Calculated properties

Pu2SbTe (P4/mmm) by r2SCAN+rVV10 → number of 6d electrons per plutonium atom in filled states 2.1, number of 5f electrons per plutonium atom in filled states 5.5, normalized first moment of the occupied Pu 5f projected density of states about E_F -0.78 eV, number of 5s electrons per antimony atom in filled states 1.4, normalized first moment of the occupied Sb 5s projected density of states about E_F -8.90 eV, number of 5p electrons per antimony atom in filled states 3.5
NbTe2I2 (C2/m, no. 12) by r2SCAN+rVV10 → number of 4d electrons per niobium atom in filled states 4.2, occupied Nb 4d band center relative to the valence band maximum -2.45 eV, number of 5s electrons per tellurium atom in filled states 1.8, occupied Te 5s band center relative to the valence band maximum -11.45 eV, number of 5p electrons per tellurium atom in filled states 4.0, occupied Te 5p band center relative to the valence band maximum -3.25 eV
BiMnPtO6 (P42nm, no. 102) by DFT (r2SCAN) → number of 6s electrons per bismuth atom in filled states 1.2, normalized first moment of the occupied Bi 6s projected density of states about E_F -9.71 eV, number of 6p electrons per bismuth atom in filled states 1.1, normalized first moment of the occupied Bi 6p projected density of states about E_F -5.73 eV, number of 3d electrons per manganese atom in filled states 4.9, normalized first moment of the occupied Mn 3d projected density of states about E_F -3.91 eV
V2CoIr2CuAl2 (P-4m2, no. 115) by DFT (r2SCAN) → number of 3d electrons per vanadium atom in filled states 3.9, normalized first moment of the occupied V 3d projected density of states about E_F -2.50 eV, number of 3d electrons per cobalt atom in filled states 7.8, normalized first moment of the occupied Co 3d projected density of states about E_F -2.55 eV, number of 5d electrons per iridium atom in filled states 8.0, normalized first moment of the occupied Ir 5d projected density of states about E_F -3.95 eV
La2RuGa6 (Fm-3m, no. 225) by DFT (r2SCAN) → number of 5d electrons per lanthanum atom in filled states 2.3, normalized first moment of the occupied La 5d projected density of states about E_F -2.60 eV, number of 4f electrons per lanthanum atom in filled states 0.2, normalized first moment of the occupied La 4f projected density of states about E_F -1.50 eV, number of 4d electrons per ruthenium atom in filled states 7.4, normalized first moment of the occupied Ru 4d projected density of states about E_F -1.99 eV
CuNi2Mn3(PO4)6 (P1, no. 1) by r2SCAN+U → number of 3p electrons per phosphorus atom in filled states 1.0, occupied P 3p band center relative to the valence band maximum -6.00 eV, number of 2p electrons per oxygen atom in filled states 5.0, occupied O 2p band center relative to the valence band maximum -3.87 eV
Zr5SnSb3 (P63/mcm, no. 193) by DFT (r2SCAN) → number of 4d electrons per zirconium atom in filled states 3.3, normalized first moment of the occupied Zr 4d projected density of states about E_F -2.33 eV, number of 5s electrons per tin atom in filled states 1.3, normalized first moment of the occupied Sn 5s projected density of states about E_F -8.36 eV, number of 5p electrons per tin atom in filled states 2.8, normalized first moment of the occupied Sn 5p projected density of states about E_F -3.41 eV
AuScS2 (R3m, no. 160) by DFT (r2SCAN) → number of 5d electrons per gold atom in filled states 9.7, occupied Au 5d band center relative to the valence band maximum -2.95 eV, number of 3d electrons per scandium atom in filled states 1.7, number of 3p electrons per sulfur atom in filled states 4.8, occupied S 3p band center relative to the valence band maximum -3.19 eV
Sr5PtIn2 (Pbam, no. 55) by DFT (r2SCAN) → number of 5d electrons per platinum atom in filled states 9.6, normalized first moment of the occupied Pt 5d projected density of states about E_F -3.01 eV, number of 5s electrons per indium atom in filled states 1.7, normalized first moment of the occupied In 5s projected density of states about E_F -5.11 eV, number of 5p electrons per indium atom in filled states 3.2, normalized first moment of the occupied In 5p projected density of states about E_F -0.93 eV
Mg14ZrBi (Amm2) by DFT (r2SCAN) → number of 4d electrons per zirconium atom in filled states 3.8, normalized first moment of the occupied Zr 4d projected density of states about E_F -1.37 eV, number of 6s electrons per bismuth atom in filled states 1.9, normalized first moment of the occupied Bi 6s projected density of states about E_F -11.74 eV, number of 6p electrons per bismuth atom in filled states 4.3, normalized first moment of the occupied Bi 6p projected density of states about E_F -3.56 eV
Hf2AuZn6 (P-3m1, no. 164) by DFT (r2SCAN) → number of 5d electrons per hafnium atom in filled states 3.6, normalized first moment of the occupied Hf 5d projected density of states about E_F -1.89 eV, number of 5d electrons per gold atom in filled states 9.6, normalized first moment of the occupied Au 5d projected density of states about E_F -5.46 eV, number of 3d electrons per zinc atom in filled states 10, normalized first moment of the occupied Zn 3d projected density of states about E_F -7.61 eV
C6H11BrN2O (P-1, no. 2) by r2SCAN+rVV10 → number of 2p electrons per carbon atom in filled states 2.8, occupied C 2p band center relative to the valence band maximum -5.31 eV, number of 1s electrons per hydrogen atom in filled states 0.6, occupied H 1s band center relative to the valence band maximum -6.32 eV, number of 2p electrons per oxygen atom in filled states 5.0, occupied O 2p band center relative to the valence band maximum -4.15 eV
ZrNiSn (zirconium nickel tin) (P63mc, no. 186) by DFT (r2SCAN) → number of 4d electrons per zirconium atom in filled states 3.1, normalized first moment of the occupied Zr 4d projected density of states about E_F -2.52 eV, number of 3d electrons per nickel atom in filled states 8.9, normalized first moment of the occupied Ni 3d projected density of states about E_F -2.30 eV, number of 5s electrons per tin atom in filled states 1.3, normalized first moment of the occupied Sn 5s projected density of states about E_F -8.39 eV
La5Ni2Cu5 (C2/m, no. 12) by DFT (r2SCAN) → number of 3d electrons per copper atom in filled states 9.7, normalized first moment of the occupied Cu 3d projected density of states about E_F -3.18 eV
NaAmTiO4 (P21/m) by DFT (r2SCAN) → number of 2p electrons per oxygen atom in filled states 4.9, normalized first moment of the occupied O 2p projected density of states about E_F -4.18 eV
Cs2Nd2US6 (C2/m, no. 12) by r2SCAN+rVV10 → number of 3p electrons per sulfur atom in filled states 4.8, occupied S 3p band center relative to the valence band maximum -2.59 eV